PaCo2Zn (space group P63/mmc) by r2SCAN => shear modulus G 54 GPa, Young's modulus 136 GPa
Co3Cu intermetallic (space group R-3m, no. 166) by r2SCAN => shear modulus G 90 GPa, Young's modulus 234 GPa